{"formula": "pristine W(110)", "case": "MoOCl4 adsorbed on a full inhibitor layer of butylphosphonic acid (bound by BuPO3H2 → PC4H10O3* + ½ H2; 5.4 per nm²), less one molecule per cell,, 1.48 nm² cell, gas at 10 Pa", "xc": "transition-state theory on optB88-vdW//r2SCAN+rVV10", "remark": "not checked against measurements; each molecule is taken to wait as the bound ion; the adsorbed precursor is ionized, so this holds only at about one per cell; the reference layer relaxed to a lower form; with estimated vibrations", "log₁₀ of the equilibrium fractional surface coverage of the undissociated molecule at 400 °C, reactions excluded": 0.0}
{"formula": "chlorine-functionalized SiO2(101) in the α-cristobalite phase with 4.9 Cl per nm²", "case": "tricarbonyl(trimethylenemethane)ruthenium adsorbed, 1.63 nm² cell, gas at 10 Pa", "xc": "transition-state theory on ωB97M-V//r2SCAN+rVV10", "remark": "not checked against measurements", "log₁₀ of the equilibrium fractional surface coverage of the undissociated molecule at 250 °C, reactions excluded": -9.0}